Relaxed structures from a DFT study of the step HfCl4 → HfCl3* + Cl* on bare β-Ga2O3(010)

They can include metastable forms, forms that only their symmetry keeps from distorting, and reference structures, such as a clean host or a free molecule. Many lattices were held, and may come from another functional. Learned potentials proposed many of the starting structures, and made any amorphous part.

A slab (4 Cl, 48 Ga, 1 Hf and 72 O atoms), relaxed in r2SCAN+rVV10 with the first 40 atoms held:
125
Lattice="11.595 0 0 -2.9132 11.8541 0 0 0 21" pbc="T T F"
O 4.134 3.983 4.75
O 9.931 3.983 4.75
O 1.456 0.069 4.764
O 7.253 0.069 4.764
O 1.499 3.641 4.786
O 7.296 3.641 4.786
O -1.263 7.878 4.75
O 4.535 7.878 4.75
O 1.372 8.219 4.785
O 7.17 8.219 4.785
O 1.416 11.791 4.764
O 7.213 11.791 4.764
Ga -0.049 4.481 5.116
Ga 5.748 4.481 5.116
Ga 2.92 7.38 5.116
Ga 8.718 7.38 5.116
Ga 1.415 1.8 5.154
Ga 7.213 1.8 5.154
Ga 1.456 10.06 5.154
Ga 7.253 10.06 5.154
Ga 4.34 0.983 6.238
Ga 10.137 0.983 6.238
Ga 3.006 4.064 6.22
Ga 8.803 4.064 6.22
Ga -0.135 7.796 6.221
Ga 5.663 7.796 6.221
Ga -1.469 10.877 6.238
Ga 4.329 10.877 6.238
O 0.099 5.854 6.324
O 5.896 5.854 6.324
O 2.772 6.006 6.324
O 8.57 6.006 6.324
O 2.818 2.07 6.434
O 8.616 2.07 6.434
O 0.053 9.79 6.434
O 5.85 9.79 6.434
O 0.068 2.008 6.473
O 5.866 2.008 6.473
O 2.803 9.852 6.473
O 8.6 9.852 6.473
O 7.373 3.884 7.839
O 4.183 4.073 7.792
O 9.992 4.06 7.801
O -1.31 7.83 7.816
O 4.473 7.79 7.8
O 4.297 0.019 7.879
O 10.095 0.02 7.867
O 1.547 3.849 7.892
Ga 0.01 4.92 7.945
Ga 5.813 4.917 7.946
Ga 2.856 6.948 7.947
Ga 8.659 6.972 7.934
O 1.302 8.004 7.905
O 7.093 7.989 7.868
O -1.417 11.798 7.906
O 4.384 11.836 7.869
Ga 1.313 1.854 8.011
Ga 7.134 1.894 7.973
Ga 1.546 9.97 7.963
Ga 7.349 9.965 8.007
Ga 2.997 4.017 9.271
Ga 8.785 4.049 9.28
Ga 5.648 7.813 9.3
Ga -0.155 7.851 9.33
Ga 4.325 1.024 9.427
Ga 10.095 1.009 9.419
O 5.927 1.906 9.443
O 2.757 2.041 9.431
O 8.537 2.044 9.416
O 2.741 5.922 9.446
O 8.677 5.972 9.443
O 5.913 9.786 9.437
O 2.807 9.966 9.44
Ga 4.412 10.879 9.435
O 0.134 1.829 9.532
O 5.824 5.909 9.465
O 0.055 5.951 9.452
O 0.161 9.823 9.492
O 8.536 9.955 9.508
Ga -1.45 10.822 9.495
O 10.058 3.912 10.762
O 4.171 3.995 10.775
O 7.367 3.959 10.758
O 4.358 7.867 10.783
O 1.443 3.791 10.923
O -1.33 7.916 10.882
O 7.134 7.952 10.869
Ga 1.671 9.996 10.903
Ga 7.108 1.981 11.012
Ga -0.035 4.918 11.009
O 1.374 8.075 11.026
O 6.992 11.853 10.981
O 4.308 0.052 11.078
Ga 1.338 1.86 11.065
Ga 5.765 4.879 11.077
Ga 2.849 6.856 11.064
Ga 8.69 6.931 11.056
Ga 7.336 9.907 11.08
O -1.267 11.816 11.06
O 4.313 11.833 11.06
Ga 8.75 4.183 12.099
Ga 5.677 7.652 12.123
Ga 2.893 4.111 12.153
Ga -0.092 7.563 12.249
O 5.853 2.407 12.285
Ga 4.404 1.414 12.406
O 8.586 2.38 12.44
Ga 9.869 1.117 12.469
O 2.775 2.267 12.509
O 8.703 5.901 12.546
O 5.745 9.46 12.46
O 8.48 9.942 12.524
Ga 4.447 10.713 12.521
O 0.003 5.82 12.554
O 2.829 5.847 12.567
O 5.77 5.931 12.554
O 0.08 1.334 12.662
O 2.662 10.082 12.699
Ga -2.141 11.397 12.658
O 0.131 8.968 13.348
Cl 8.566 0.004 14.124
Hf 1.323 10.132 14.205
Cl 4.986 0.656 14.56
Cl -0.907 11.456 14.568
Cl 2.255 9.059 16.025

A slab (4 Cl, 48 Ga, 1 Hf and 72 O atoms), relaxed in rev-vdW-DF2 with the first 40 atoms held:
125
Lattice="11.595 0 0 -2.9132 11.8541 0 0 0 21" pbc="T T F"
O 4.134 3.983 4.75
O 9.931 3.983 4.75
O 1.456 0.069 4.764
O 7.253 0.069 4.764
O 1.499 3.641 4.786
O 7.296 3.641 4.786
O -1.263 7.878 4.75
O 4.535 7.878 4.75
O 1.372 8.219 4.785
O 7.17 8.219 4.785
O 1.416 11.791 4.764
O 7.213 11.791 4.764
Ga -0.049 4.481 5.116
Ga 5.748 4.481 5.116
Ga 2.92 7.38 5.116
Ga 8.718 7.38 5.116
Ga 1.415 1.8 5.154
Ga 7.213 1.8 5.154
Ga 1.456 10.06 5.154
Ga 7.253 10.06 5.154
Ga 4.34 0.983 6.238
Ga 10.137 0.983 6.238
Ga 3.006 4.064 6.22
Ga 8.803 4.064 6.22
Ga -0.135 7.796 6.221
Ga 5.663 7.796 6.221
Ga -1.469 10.877 6.238
Ga 4.329 10.877 6.238
O 0.099 5.854 6.324
O 5.896 5.854 6.324
O 2.772 6.006 6.324
O 8.57 6.006 6.324
O 2.818 2.07 6.434
O 8.616 2.07 6.434
O 0.053 9.79 6.434
O 5.85 9.79 6.434
O 0.068 2.008 6.473
O 5.866 2.008 6.473
O 2.803 9.852 6.473
O 8.6 9.852 6.473
O 9.987 4.049 7.829
O 4.179 4.064 7.819
O -1.31 7.838 7.844
O 4.474 7.8 7.826
O 4.299 0.024 7.904
O 10.096 0.027 7.894
O 1.546 3.851 7.917
O 7.368 3.883 7.867
O 1.301 8.005 7.931
O 7.093 7.991 7.89
O -1.418 11.798 7.928
O 4.377 11.831 7.895
Ga 1.303 1.857 8.039
Ga 7.115 1.893 8.008
Ga 0.002 4.926 7.967
Ga 5.804 4.926 7.968
Ga 2.857 6.941 7.971
Ga 8.662 6.964 7.956
Ga 1.559 9.973 7.994
Ga 7.366 9.97 8.034
Ga 3 4.016 9.32
Ga 8.783 4.047 9.326
Ga 5.643 7.819 9.346
Ga -0.163 7.856 9.381
Ga 4.319 1.014 9.475
Ga 10.087 1.006 9.468
O 5.914 1.918 9.496
O 2.748 2.036 9.478
O 8.522 2.039 9.465
O 0.051 5.947 9.494
O 2.744 5.93 9.494
O 5.82 5.91 9.504
O 8.678 5.977 9.487
O 0.164 9.829 9.536
O 5.922 9.793 9.484
O 2.81 9.953 9.493
Ga -1.448 10.838 9.538
Ga 4.411 10.886 9.481
O 0.127 1.838 9.577
O 8.545 9.945 9.554
O 10.051 3.895 10.827
O 4.168 3.987 10.846
O 7.363 3.96 10.826
O 4.362 7.888 10.856
O 7.128 7.953 10.931
O 1.45 3.793 10.985
O -1.323 7.925 10.96
Ga 1.675 9.998 10.974
O 9.91 0.006 11.055
O 4.306 0.055 11.149
Ga 1.325 1.859 11.134
Ga 7.089 1.976 11.085
Ga -0.042 4.916 11.065
Ga 5.76 4.892 11.135
Ga 2.853 6.862 11.128
Ga 8.692 6.933 11.119
O 1.365 8.078 11.106
Ga 7.347 9.91 11.146
O -1.269 11.813 11.133
O 4.306 11.821 11.132
Ga 2.892 4.121 12.246
Ga 8.747 4.191 12.187
Ga 5.679 7.652 12.216
O 5.855 2.402 12.39
Ga -0.095 7.546 12.351
Ga 4.396 1.411 12.509
O 8.573 2.383 12.545
Ga 9.869 1.119 12.568
O 2.76 2.272 12.62
O -0.001 5.789 12.641
O 5.768 5.92 12.645
O 8.699 5.919 12.636
O 5.762 9.461 12.574
O 8.492 9.91 12.607
Ga 4.44 10.705 12.616
O 2.828 5.869 12.658
O 0.088 1.331 12.773
O 2.647 10.077 12.808
Ga -2.135 11.379 12.752
O 0.127 8.923 13.496
Cl 8.553 0.008 14.239
Hf 1.322 10.11 14.338
Cl 4.968 0.652 14.69
Cl -0.918 11.431 14.697
Cl 2.283 9.034 16.153

A slab (4 Cl, 48 Ga, 1 Hf and 72 O atoms), relaxed in PBEsol with the first 40 atoms held:
125
Lattice="11.595 0 0 -2.9132 11.8541 0 0 0 21" pbc="T T F"
O 4.134 3.983 4.75
O 9.931 3.983 4.75
O 1.456 0.069 4.764
O 7.253 0.069 4.764
O 1.499 3.641 4.786
O 7.296 3.641 4.786
O -1.263 7.878 4.75
O 4.535 7.878 4.75
O 1.372 8.219 4.785
O 7.17 8.219 4.785
O 1.416 11.791 4.764
O 7.213 11.791 4.764
Ga -0.049 4.481 5.116
Ga 5.748 4.481 5.116
Ga 2.92 7.38 5.116
Ga 8.718 7.38 5.116
Ga 1.415 1.8 5.154
Ga 7.213 1.8 5.154
Ga 1.456 10.06 5.154
Ga 7.253 10.06 5.154
Ga 4.34 0.983 6.238
Ga 10.137 0.983 6.238
Ga 3.006 4.064 6.22
Ga 8.803 4.064 6.22
Ga -0.135 7.796 6.221
Ga 5.663 7.796 6.221
Ga -1.469 10.877 6.238
Ga 4.329 10.877 6.238
O 0.099 5.854 6.324
O 5.896 5.854 6.324
O 2.772 6.006 6.324
O 8.57 6.006 6.324
O 2.818 2.07 6.434
O 8.616 2.07 6.434
O 0.053 9.79 6.434
O 5.85 9.79 6.434
O 0.068 2.008 6.473
O 5.866 2.008 6.473
O 2.803 9.852 6.473
O 8.6 9.852 6.473
O 7.364 3.88 7.848
O 4.18 4.071 7.798
O 9.984 4.061 7.809
O -1.308 7.829 7.827
O 4.474 7.79 7.806
O 4.294 0.022 7.887
O 10.093 0.027 7.876
O 1.544 3.848 7.897
Ga 0.002 4.921 7.948
Ga 5.805 4.922 7.948
Ga 8.663 6.967 7.939
O 1.304 8.009 7.916
O 7.098 7.995 7.873
O -1.415 11.797 7.911
O 4.383 11.83 7.878
Ga 1.308 1.853 8.021
Ga 7.119 1.888 7.99
Ga 2.856 6.946 7.952
Ga 1.554 9.976 7.977
Ga 7.364 9.974 8.017
Ga 3 4.017 9.28
Ga 8.777 4.051 9.291
Ga 5.647 7.814 9.308
Ga -0.16 7.851 9.35
Ga 4.318 1.013 9.445
Ga 10.086 1.012 9.433
O 2.754 2.041 9.445
O 8.526 2.045 9.432
O 0.127 1.829 9.542
O 5.918 1.896 9.464
O 0.055 5.947 9.46
O 2.742 5.926 9.457
O 5.827 5.912 9.469
O 8.673 5.976 9.456
O 0.158 9.824 9.514
O 5.917 9.787 9.454
O 2.808 9.967 9.461
O 8.542 9.96 9.525
Ga -1.449 10.838 9.509
Ga 4.413 10.883 9.45
O 10.051 3.904 10.776
O 4.175 3.991 10.792
O 7.349 3.954 10.782
O 4.362 7.874 10.801
O 1.435 3.789 10.938
O -1.318 7.91 10.92
O 7.146 7.957 10.893
Ga 1.679 9.999 10.932
O 9.898 0.006 11
Ga 7.083 1.973 11.042
Ga -0.046 4.921 11.021
O 4.297 0.051 11.103
Ga 1.321 1.862 11.085
Ga 5.759 4.901 11.089
Ga 2.858 6.853 11.081
Ga 8.699 6.924 11.081
O 1.382 8.078 11.057
Ga 7.34 9.913 11.101
O -1.273 11.823 11.084
O 4.306 11.819 11.084
Ga 8.742 4.182 12.114
Ga 5.684 7.654 12.141
Ga 2.888 4.115 12.166
O 5.847 2.384 12.333
Ga -0.072 7.544 12.286
Ga 4.384 1.411 12.442
Ga 9.855 1.117 12.495
O 2.761 2.278 12.546
O 8.575 2.385 12.481
O 5.748 9.452 12.513
Ga 4.442 10.698 12.548
O 0.008 5.799 12.579
O 2.831 5.849 12.589
O 5.77 5.936 12.579
O 8.699 5.896 12.574
O 8.466 9.943 12.557
O 0.068 1.333 12.705
O 2.653 10.087 12.747
Ga -2.158 11.399 12.678
O 0.152 8.908 13.429
Cl 8.544 0.009 14.147
Hf 1.314 10.126 14.254
Cl 4.933 0.66 14.61
Cl -0.917 11.423 14.587
Cl 2.234 9.104 16.105
